First-principles data

Task: estimate the TASK on r2SCAN geometries result for 7.6×10²⁰ cm⁻³ Te-doped SiC (polytype 3C, F-43m, C-site dopant fraction 1.56%) (periodic neutral impurities, r2SCAN lattice of the undoped host, spin-orbit coupling neglected) (remark: the same calculation in HSE06 missed its lab check).
Answer: electron optical mass 0.348 mₑ and unscreened plasma frequency 2.45 eV

Task: estimate the r²SCAN result for SnO2 (P42/mnm) with H on 2.08% of the O sites (1.1×10²¹ cm⁻³) (periodic array of neutral dopants, at the undoped r2SCAN lattice, no spin-orbit coupling) (remark: the same calculation in HSE06 missed its lab check).
Answer: electron optical mass 0.555 mₑ and unscreened plasma frequency 1.69 eV

Q: What does r²SCAN give for heavily Mo-doped ZnO (P6₃mc) at a doping level of 8.8×10²⁰ cm⁻³ (2.08% of Zn replaced) (periodic neutral impurities, r2SCAN lattice of the undoped host, spin-orbit coupling neglected) (remark: the same calculation in HSE06 missed its lab check)?
A: The electron optical mass is 0.543 mₑ and the unscreened plasma frequency is 2.12 eV.

Task: estimate the r²SCAN result for the P-4m2 phase of Si₃Ge in which tellurium substitutes for 12.5% of the germanium atoms (1.5×10²¹ dopants per cm³) (neutral dopants arranged periodically in an ordered alloy, fixed undoped r2SCAN cell, without spin-orbit interaction) (remark: the same calculation in HSE06 missed its lab check; the sampled k-points may miss some valleys).
Answer: electron optical mass 0.486 mₑ and unscreened plasma frequency 2.92 eV

Q: What does HSE06 on r2SCAN geometries give for silicon-doped InAs (F-43m) with a dopant concentration of 6.6×10²⁰ atoms/cm³ (3.7% of the indium replaced) (periodic doping, neutral charge state, lattice vectors held at pristine r2SCAN+rVV10 values, SOC off) (remark: this method missed its lab check; the sampled k-points may miss some valleys)?
A: The electron optical mass is 0.245 mₑ and the unscreened plasma frequency is 1.92 eV.

Q: What does HSE06 on r2SCAN geometries give for InGaZnO₄ (R3m) containing 3.1×10²¹ cm⁻³ of W_Zn defects (25% of Zn sites) (ordered uncharged dopants of point symmetry m, crystal with separate gallium and zinc layers, r2SCAN-optimized lattice of the undoped material, spin-orbit effects ignored) (remark: this method missed its lab check; another form is close in energy, and other methods may prefer it)?
A: The electron optical mass is 0.685 mₑ and the unscreened plasma frequency is 2.48 eV.

Q: What does LAK on r2SCAN geometries give for GaAs (F-43m) with Sn on 6.25% of the Ga sites (1.4×10²¹ cm⁻³) (periodic array of neutral dopants, at the undoped r2SCAN lattice, no spin-orbit coupling) (remark: the same calculation in HSE06 missed its lab check; the sampled k-points may miss some valleys)?
A: The electron optical mass is 0.253 mₑ and the unscreened plasma frequency is 2.74 eV.

Q: What does HSE06 on r2SCAN geometries give for InGaZnO4 (R3m) with Hf on 25% of the Zn sites (3.1×10²¹ cm⁻³) (crystal with Ga and Zn in separate layers, periodic array of neutral dopants, at the undoped r2SCAN lattice, no spin-orbit coupling) (remark: this method missed its lab check)?
A: The electron optical mass is 0.728 mₑ and the unscreened plasma frequency is 3.41 eV.

Q: What does LAK on r2SCAN geometries give for silicon-doped InP (F-43m) with a dopant concentration of 3.1×10²⁰ atoms/cm³ (1.56% of the indium replaced) (periodic doping, neutral charge state, lattice vectors held at pristine r2SCAN+rVV10 values, SOC off) (remark: the same calculation in HSE06 missed its lab check; the sampled k-points may miss some valleys)?
A: The electron optical mass is 0.302 mₑ and the unscreened plasma frequency is 1.18 eV.

Task: estimate the HSE06 on r2SCAN geometries result for InGaZnO₄ (R3m) containing 3.1×10²¹ cm⁻³ of Zr_Ga defects (25% of Ga sites) (non-SOC calculation, crystal with distinct Ga and Zn layers, ordered array of charge-neutral dopants, undoped lattice constants from r2SCAN) (remark: this method missed its lab check).
Answer: electron optical mass 0.597 mₑ and unscreened plasma frequency 2.66 eV

Q: What does LAK on r2SCAN geometries give for selenium-doped InP (F-43m) with a dopant concentration of 7.3×10²⁰ atoms/cm³ (3.7% of the phosphorus replaced) (periodic doping, neutral charge state, lattice vectors held at pristine r2SCAN+rVV10 values, SOC off) (remark: the same calculation in HSE06 missed its lab check; the sampled k-points may miss some valleys)?
A: The electron optical mass is 0.309 mₑ and the unscreened plasma frequency is 1.80 eV.

Task: estimate the TASK on r2SCAN geometries result for the P-4m2 phase of Si₃Ge in which bismuth substitutes for 12.5% of the germanium atoms (1.5×10²¹ dopants per cm³) (neutral dopants arranged periodically in an ordered alloy, fixed undoped r2SCAN cell, without spin-orbit interaction) (remark: the same calculation in HSE06 missed its lab check; the sampled k-points may miss some valleys).
Answer: electron optical mass 0.434 mₑ and unscreened plasma frequency 2.19 eV

Q: What does LAK on r2SCAN geometries give for C2/m β-Ga₂O₃ with 2.78% I-for-O substitution (1.6×10²¹ dopants per cm³) (periodic array of neutral dopants, site beside 3 Ga (1 of them tetrahedral), at the undoped r2SCAN lattice, no spin-orbit coupling) (remark: the same calculation in HSE06 missed its lab check; forms that distort the whole host were lower)?
A: The electron optical mass is 0.482 mₑ and the unscreened plasma frequency is 2.13 eV.

Q: What does r2SCAN on r2SCAN+rVV10 geometries give for 2H-phase MoS₂ (P63/mmc) with 12.5% substitution of Re for Mo (dopant density 2.3×10²¹ cm⁻³) (layered bulk, neutral dopants in a periodic supercell, undoped r2SCAN+rVV10 lattice parameters, without SOC) (remark: the same calculation in HSE06 missed its lab check; the sampled k-points may miss some valleys)?
A: The electron optical mass is 0.736 mₑ and the unscreened plasma frequency is 2.08 eV.

Task: estimate the HSE06 on r2SCAN geometries result for Fd-3m Ge_(1−x)P_x with x = 1.85% (8.1×10²⁰ substitutional P atoms per cm³) (periodic dopants in charge state q = 0, undoped lattice parameters from r2SCAN, w/o SOC, CB edge taken as E_c(L)) (remark: this method missed its lab check; the sampled k-points may miss some valleys).
Answer: electron optical mass 0.182 mₑ and unscreened plasma frequency 2.48 eV

Q: What does r²SCAN give for sulfur-doped GaAs (F-43m) with a dopant concentration of 3.4×10²⁰ atoms/cm³ (1.56% of the arsenic replaced) (periodic neutral impurities, r2SCAN lattice of the undoped host, spin-orbit coupling neglected) (remark: the same calculation in HSE06 missed its lab check; the sampled k-points may miss some valleys)?
A: The electron optical mass is 0.180 mₑ and the unscreened plasma frequency is 1.62 eV.

Q: What does r²SCAN give for InGaZnO₄ (R3m) containing 3.1×10²¹ cm⁻³ of La_Zn defects (25% of Zn sites) (non-SOC calculation, crystal with distinct Ga and Zn layers, ordered array of charge-neutral dopants, undoped lattice constants from r2SCAN) (remark: the same calculation in HSE06 missed its lab check)?
A: The electron optical mass is 0.675 mₑ and the unscreened plasma frequency is 2.50 eV.

Task: estimate the HSE06 on r2SCAN geometries result for InGaZnO₄ (R3m) containing 3.1×10²¹ cm⁻³ of H_O defects (6.25% of O sites) (crystal with Ga and Zn in separate layers, periodic array of neutral dopants, site beside 1 Ga and 3 Zn, at the undoped r2SCAN lattice, no spin-orbit coupling) (remark: this method missed its lab check).
Answer: electron optical mass 0.759 mₑ and unscreened plasma frequency 2.36 eV

Q: What does LAK on r2SCAN geometries give for GaN (P63mc) with Te on 2.78% of the N sites (1.2×10²¹ cm⁻³) (periodic array of neutral dopants, at the undoped r2SCAN lattice, no spin-orbit coupling) (remark: the same calculation in HSE06 missed its lab check)?
A: The electron optical mass is 0.476 mₑ and the unscreened plasma frequency is 1.88 eV.

Task: estimate the LAK on r2SCAN geometries result for sulfur-doped GaAs (F-43m) with a dopant concentration of 8.1×10²⁰ atoms/cm³ (3.7% of the arsenic replaced) (periodic neutral impurities, r2SCAN lattice of the undoped host, spin-orbit coupling neglected) (remark: the same calculation in HSE06 missed its lab check; the sampled k-points may miss some valleys).
Answer: electron optical mass 0.248 mₑ and unscreened plasma frequency 2.13 eV

Q: What does HSE06 on r2SCAN geometries give for GaN (P63mc) at a doping level of 2.7×10²¹ cm⁻³ (6.25% substitution of N by O) (periodic neutral impurities, r2SCAN lattice of the undoped host, spin-orbit coupling neglected) (remark: this method missed its lab check)?
A: The electron optical mass is 0.559 mₑ and the unscreened plasma frequency is 2.60 eV.

Q: What does TASK on r2SCAN geometries give for Ti-doped InGaZnO₄ (R3m, 6.25% of Zn sites, 7.7×10²⁰ cm⁻³) (non-SOC calculation, crystal with distinct Ga and Zn layers, ordered array of charge-neutral dopants, undoped lattice constants from r2SCAN) (remark: the same calculation in HSE06 missed its lab check)?
A: The electron optical mass is 0.602 mₑ and the unscreened plasma frequency is 1.87 eV.

Q: What does LAK on r2SCAN geometries give for C2/m β-Ga₂O₃ with 4.17% Sn-for-Ga substitution (1.6×10²¹ dopants per cm³) (charge-neutral periodic doping, site bonded to 6 oxygen atoms, cell fixed to the undoped r2SCAN lattice, dopant site symmetry m, no spin-orbit interaction) (remark: the same calculation in HSE06 missed its lab check)?
A: The electron optical mass is 0.485 mₑ and the unscreened plasma frequency is 2.12 eV.

Task: estimate the r²SCAN result for InGaZnO4 (R3m) with H on 1.56% of the O sites (7.7×10²⁰ cm⁻³) (crystal with Ga and Zn in separate layers, periodic array of neutral dopants, site beside 1 Ga and 3 Zn, at the undoped r2SCAN lattice, no spin-orbit coupling) (remark: the same calculation in HSE06 missed its lab check).
Answer: electron optical mass 0.430 mₑ and unscreened plasma frequency 1.57 eV

Q: What does TASK on r2SCAN geometries give for InP (F-43m) with S on 3.7% of the P sites (7.3×10²⁰ cm⁻³) (periodic array of neutral dopants, at the undoped r2SCAN+rVV10 lattice, no spin-orbit coupling) (remark: the same calculation in HSE06 missed its lab check; the band is ill-defined at some k-points; the sampled k-points may miss some valleys)?
A: The electron optical mass is 0.297 mₑ and the unscreened plasma frequency is 1.84 eV.

Task: estimate the HSE06 on r2SCAN geometries result for 4H-SiC (space group P6₃mc) in which P replaces 2.78% of the Si atoms (1.3×10²¹ cm⁻³) (periodically repeated neutral dopants, k site coordinated by 4 C, r2SCAN lattice constants of the pristine host, site symmetry 3m, no SOC) (remark: this method missed its lab check; another form is close in energy, and other methods may prefer it).
Answer: electron optical mass 0.443 mₑ and unscreened plasma frequency 2.05 eV